Computed values

| Compound | System | Functional | Remark | Quadrupole coupling C_Q of ⁷¹Ga [MHz] | Field-gradient asymmetry η |
|---|---|---|---|---|---|
| a-InGaZnO4 (low density, 5.53 g/cc) | Ga atom (bonded to 4 O; 3.33 Å from the defect) at interstitial H (charge -1; as H on metal; nearest metals Ga at 1.5 Å, Ga at 2.5 Å, Zn at 2.8 Å, Ga at 3.3 Å and Ga at 3.4 Å) | r2SCAN | such values missed their lab check; a learned potential made the glass; usually not the lowest form at this charge; includes a lasting rearrangement of the glass | 14.8 | 0.58 |